Computed values

Formula; System; Theory; Remark; Result
(110) surface of molybdenum with a 2×1 superstructure of oxygen in threefold hollows at half-monolayer coverage; "F atom (in F4Mo; bonded to Mo; one of 3 alike) of reacted MoF6 (split into F4Mo (on Mo and O) and 2 × F (on Mo)), at a coverage of 0.89/nm²"; RPBE ΔSCF on r²SCAN+rVV10 geometries; "its lab check passed, but had no case like this; other products may be lower"; F 1s core-level binding energy relative to EF (calibrated against one experimental peak) 683.78 eV
clean α-Al₂O₃(0001); "F atom (bonded to Si, and to Al of the surface; F-Si 1.74 Å, F-surface Al 1.84 Å) of intact adsorbed SiF4, at a coverage of 0.73/nm²"; r²SCAN ΔSCF on r²SCAN+rVV10 geometries; "its lab check passed, but had no case like this; partly dissociated, with a bond stretched by over 18%; a bond of the surface opens"; F 1s XPS binding energy referred to the vacuum level of the surface before adsorption and calibrated to a single measured peak 692.75 eV
Si(100)-(2×1), with one F on each dimer atom; "surface F atom (bonded to Si of the adsorbate; 0.3 Å above the adsorbate-free surface's top heavy atom) beside reacted SiHCl3 (split into Cl2FHSi (with F from the slab, with no bond to the surface) and Cl (on Si)), coverage 0.85 per nm²"; HSE06 ΔSCF on r²SCAN+rVV10 geometries; "its lab check passed, but had no case like this; other products may be lower"; F 1s XPS binding energy referred to the vacuum level of the surface before adsorption and calibrated to a single measured peak 692.23 eV
amorphous InGaZnO4 with 6.9 OH per nm²; "F atom (in F6Mo; bonded to Mo, and to In of the surface; one of 2 alike) of reacted MoF6 (turned into F6MoO (with O from the slab, on In and Zn)), coverage 0.86 per nm²"; PBEsol ΔSCF on r²SCAN+rVV10 geometries; "its lab check passed, but had no case like this; one small patch, and a learned potential made the glass; the surface is metastable, as it has a lower form; other products may be lower"; F 1s XPS binding energy referred to the vacuum level of the surface before adsorption and calibrated to a single measured peak 689.52 eV
bare RuAl(110); "F atom (in F3Si; bonded to Si; one of 2 alike) of reacted SiF4 (split into F3Si (on Ru) and F (on Al and Ru)), coverage 1.00 per nm²"; r²SCAN ΔSCF on r²SCAN+rVV10 geometries; "its lab check passed, but had no case like this; other products may be lower"; F 1s core-level binding energy relative to EF (calibrated against one experimental peak) 685.23 eV
amorphous SiO2 with 4.1 OH per nm²; "F atom (in F4W; bonded to W; one of 4 alike) of the adsorbed product of the step O-H* + O-WF5* → (O)2WF4* + HF (earlier: WF6 binds at O-H and loses F as HF), coverage 0.69 per nm²"; PBEsol ΔSCF on r²SCAN+rVV10 geometries; "its lab check passed, but had no case like this; one small patch, and a learned potential made the glass; the surface is metastable, as it has a lower form; the product may have lower forms"; F 1s XPS binding energy referred to the vacuum level of the surface before adsorption and calibrated to a single measured peak 691.39 eV
fluorinated monoclinic HfO₂(1̄11) surface (18.3 F/nm²); "surface F atom (bonded to Hf; 0.5 Å below the adsorbate-free surface's top heavy atom; one of 2 alike) beside intact adsorbed pyridine, at a coverage of 0.76/nm²"; HSE06 ΔSCF on r²SCAN+rVV10 geometries; "its lab check passed, but had no case like this; the surface is metastable, as it has a lower form; a bond of the surface opens"; F 1s XPS binding energy referred to the vacuum level of the surface before adsorption and calibrated to a single measured peak 691.14 eV
clean (0001) surface of ruthenium; "F atom (bonded to 3 Ru of the surface; one of 2 alike) of reacted NF3 (split into N (on Ru) and 3 × F (on Ru)), at a coverage of 0.99/nm²"; r²SCAN ΔSCF on r²SCAN+rVV10 geometries; "its lab check passed, but had no case like this; other products may be lower"; F 1s core-level binding energy relative to EF (calibrated against one experimental peak) 683.10 eV
monoclinic ZrO₂(1̄11) hydroxylated to 4.5 bridged OH groups/nm²; "F atom (bonded to C; one of 6 alike) of intact adsorbed hexafluoroacetylacetone (enol), at a coverage of 0.75/nm²"; r²SCAN ΔSCF on r²SCAN+rVV10 geometries; "its lab check passed, but had no case like this; at best metastable, as a reacted form is lower; a bond of the surface opens"; F 1s XPS binding energy referred to the vacuum level of the surface before adsorption and calibrated to a single measured peak 692.82 eV
clean (100)-oriented TiN surface; "F atom (bonded to Ti of the surface; one of 3 alike) of reacted ClF3 (split into Cl (on Ti) and 3 × F (on Ti)), at a coverage of 0.86/nm²"; RPBE ΔSCF on r²SCAN+rVV10 geometries; "its lab check passed, but had no case like this; other products may be lower"; F 1s core-level binding energy relative to EF (calibrated against one experimental peak) 683.87 eV
fluorinated (110)-oriented rutile TiO₂ with surface F densities of 5.2 nm⁻² (terminal) and 5.2 nm⁻² (bridging); "surface F atom (bonded to Ti; level with the surface's top heavy atom; one of 6 alike)"; PBEsol ΔSCF on r²SCAN+rVV10 geometries; "its lab check passed, but had no case like this; one of several forms of this termination; the surface is metastable, as it has a lower form"; F 1s photoelectron peak position on a vacuum-referenced binding-energy scale calibrated with one experimental line 690.65 eV